Computed values

Q: What does r²SCAN+rVV10 give for the reaction O-SiH2Me* + H2O → O-SiHMe(OH)* + H2 (co-reactant's ligand exchange; following O-H* + SiH3Me → O-SiH2Me* + H2; the grafted Si is bonded to one O of the surface) on amorphous SiO2 with a surface OH density of 4.1 nm⁻² (1.45 nm² supercell) (remark: not checked against measurements; one patch of a glass that a learned potential made)?
A: The binding energy of the reactant to the surface (negative if bound) is -0.70 eV, the energy of the separated products relative to the separated reactants is -1.30 eV, the E_rxn at the preferred site among those considered (non-interacting reactants to non-interacting products) is -1.37 eV, the energy of the adsorbed products relative to the separated reactants, prior to desorption is -1.34 eV and the energy of desorption of the volatile reaction product is 0.03 eV.